We ran r2SCAN on a dilute La impurity in ditantalum silicide (I4/mcm, no. 140) (remark: it replaces Ta) and found that its ΔH_soln (at solute saturation) is 3.37 eV and its ΔV is 11.4 Å³ per solute atom. When the (10-11) surface of LaVGe3 (P63/mmc) (ending in half a plane of Ge over Ge) is calculated with r2SCAN, the workfunction is 4.2 eV. When Y migration by the vacancy mechanism in YScO3 (Ibca) (charge: 3, path: the easiest that leads in all three directions) is calculated with r²SCAN on a learned potential's paths, the 3D percolation barrier for hops only between the migrating ion's own lattice sites is 4.40 eV. When the (100) face of thulium molybdenum carbide (Tm₂Mo₂C₃) (C2/m, no. 12) (terminated by a half-occupied layer of C, with Tm beneath) is calculated with r2SCAN, the outward relaxation of surface C atoms relative to the slab center is -0.29 Å. When the (0001) surface of FeTi3S6 (P-31c) (ending in half a plane of Ti over 3 S) is calculated with r2SCAN, the local moment on the iron atoms nearest the surface is 3.34 μB. We ran r²SCAN+rVV10 on the (010) face of SiSeS (Ima2, no. 46) (Se-terminated, with S beneath) and found that its outward relaxation of surface Se atoms relative to the slab center is 0.11 Å. When the (101) face of CuAl2-type dimolybdenum boride (Mo-terminated, with B beneath) is calculated with r2SCAN, the workfunction is 4.0 eV. When the (211) face of Ba₄CaB₃N₆ (Im3̄m, no. 229) (terminated by N (out of 3 N), with Ba₂CaB beneath and, on the other side, terminated by 2 N (out of 3 N), with Ba₂B₂ beneath) is calculated with r2SCAN, the average surface energy is 0.51 J/m^2 and the tensile surface stress averaged over both faces and all in-plane directions is -0.1 N/m. When an arsenic monovacancy (VAs) in AuGeAs (C2, no. 5) is calculated with DD-RSH-CAM (remark: further charges may be stable), the (0/+) defect level above the top of the valence band is 0.26 eV and the (0/+) defect level below the bottom of the conduction band is 0.00 eV. We ran r2SCAN on the (111̄) face of CaNb₂O(P₄O₁₃)(P₂O₇) (C2/m, no. 12) (terminated by a half-occupied layer of O, with Ca beneath, from the bulk band edges) and found that its CBM depth below vacuum is 6.0 eV. We ran r²SCAN+rVV10 with HSE06 band edges on a bismuth monovacancy (VBi) in rubidium actinium bismuth sulfide (Rb₃Ac₂BiS₆) (C2/m, no. 12) and found that its emission linewidth at 300 K for electron capture by the +1 charge state is 0.64 eV. When the (112) surface of α-KHF2 (I4/mcm) (ending in F over K2H2F2, from the bulk band edges) is calculated with r2SCAN, the CBM depth below vacuum is 0.0 eV. We ran r²SCAN+rVV10 on a disordered solid solution of CuₓAg₁₋ₓInTe₂ (x = 0.1) (I4̄2d, no. 122) and found that its formation enthalpy is -0.3 eV/atom. We ran HSE06 on the (010) surface of CaMgGe2O6 (C2/c) (ending in MgO2 over CaO2, from the bulk band edges) and found that its VBM depth below vacuum is 7.5 eV. We ran r²SCAN with HSE06 band edges on fluorine on the oxygen site (FO) in zinc diselenite (Pbcn, no. 60) (site 4c at 0 0.43 0.25) and found that its number of singly occupied orbitals in the +1 charge state is 0.00, its number of singly occupied orbitals in the 0 charge state is 1 and its number of singly occupied orbitals in the -1 charge state is 0.00. When the (010) face of cadmium diphosphate (P1̄, no. 2) (terminated by a half-occupied layer of O, with O beneath) is calculated with r2SCAN, the occupied surface-state level above the bulk VBM is 0.32 eV and the average surface stress (f_xx + f_yy)/2 (positive in tension) is 1.2 N/m. We ran r²SCAN with HSE06 band edges on nickel on the magnesium site (NiMg) in Mg₂ZnSe₂S (Cmc2₁, no. 36) and found that its number of singly occupied orbitals in the +1 charge state is 3, its number of singly occupied orbitals in the 0 charge state is 2 and its number of singly occupied orbitals in the -1 charge state is 1. When the (100) face of Gd-Mg-Rh compound Gd₄MgRh (F4̄3m, no. 216) (terminated by 2 Rh, with 2 Gd beneath and, on the other side, terminated by 2 Mg, with Gd and 4 Gd beneath) is calculated with r2SCAN, the average surface energy is 1.02 J/m^2 and the tensile surface stress averaged over both faces and all in-plane directions is 0.5 N/m. We ran r²SCAN with HSE06 band edges on strontium on the rubidium site (SrRb) in dirubidium tungstate (C2/m, no. 12) (site 4i at 0.34 0 0.26) and found that its (0/+) defect level above the top of the valence band is 5.31 eV, its (0/+) defect level below the bottom of the conduction band is 0.86 eV, its (-/0) defect level above the top of the valence band is 5.98 eV and its (-/0) defect level below the bottom of the conduction band is 0.19 eV. We ran r2SCAN on the (0001) face of Ti₅C₄O (R3̄m, no. 166) (terminated by a half-occupied layer of O, with Ti beneath) and found that its average surface stress (f_xx + f_yy)/2 (positive in tension) is -0.1 N/m. When As vacancy in CdGaAsS (R3m) is calculated with HSE06 (remark: further charges may be stable), the (+/3+) defect level above the top of the valence band is 0.55 eV, the (+/3+) defect level below the bottom of the conduction band is 0.84 eV, the (0/+) defect level above the top of the valence band is 1.07 eV, the (0/+) defect level below the bottom of the conduction band is 0.32 eV, the (-/0) defect level above the top of the valence band is 1.23 eV and the (-/0) defect level below the bottom of the conduction band is 0.16 eV. When the (010) surface of Sr2InAl3 (Cm) (ending in Sr2InAl3 over Sr2InAl3) is calculated with r2SCAN, the average surface stress (f_xx + f_yy)/2 (positive in tension) is 0.7 N/m. We ran HSE06 on sulfur on the oxygen site (SO) in beta-gallia (C2/m, no. 12) (remark: S_O(+4) may not be converged; the host may rearrange around S_O(+4)) and found that its metastable (3+/4+) defect level above the top of the valence band is 1.83 eV and its metastable (3+/4+) defect level below the bottom of the conduction band is 2.35 eV. When the (100) face of barytocalcite barium calcium carbonate (O-terminated, with 2 O beneath, from the bulk band edges) is calculated with HSE06, the VBM depth below vacuum is 7.0 eV. We ran r2SCAN on a neutral yttrium monovacancy (VY) in yttrium ruthenium germanide (YRu₂Ge₂) (I4/mmm, no. 139) (Y-rich) and found that its unrelaxed defect formation energy is 4.82 eV and its net magnetic moment change Δμ is 0.0 μB. When an oxygen monovacancy (VO) in Na₂PdP₂O₇ (C2/c, no. 15) (site 8f at 0.11 0.22 0.01) is calculated with DD-RSH-CAM (remark: further charges may be stable), the (0/+) defect level above the top of the valence band is 1.20 eV and the (0/+) defect level below the bottom of the conduction band is 5.80 eV. When a dilute Ge impurity in Cu-Sn compound Cu₃Sn (P6₃/mmc, no. 194) is calculated with r2SCAN (remark: it replaces Sn; with a chemical potential of 0.0 eV for the replaced atom), the solution energy relative to the elemental solute is 0.13 eV. When a silver monovacancy (VAg) in Ag₂Al₂Te₃S (C2, no. 5) is calculated with r²SCAN+rVV10 with HSE06 band edges, the (-/0) defect level above the top of the valence band is 0.07 eV and the (-/0) defect level below the bottom of the conduction band is 2.09 eV. We ran HSE06 on the (112̄0) face of copper(II) hydrogen phosphate (R3̄, no. 148) (O-terminated, with PO, O and H beneath, from the bulk band edges) and found that its VBM depth below vacuum is 11.1 eV. We ran r²SCAN with HSE06 band edges on sulfur on the fluorine site (SF) in rubidium palladium fluoride (Rb₂PdF₆) (Fm3̄m, no. 225) and found that its 300 K emission peak width (FWHM) for capture of a VBM hole by the -1 charge state is 0.44 eV. We ran r²SCAN+U on the (112̄0) face of manganese indium tin oxide (MnIn₂SnO₆) (R3, no. 146) (O-terminated, with O, O and MnIn₂Sn beneath, from the bulk band edges) and found that its VBM depth below vacuum is 6.2 eV. When the (111) face of sodium barium osmium oxide (NaBa₂OsO₆) (Fm3̄m, no. 225) (Ba-terminated, with 3 O beneath and, on the other side, Na-terminated, with Ba beneath) is calculated with r2SCAN, the average surface energy is 0.78 J/m^2 and the tensile surface stress averaged over both faces and all in-plane directions is 0.7 N/m.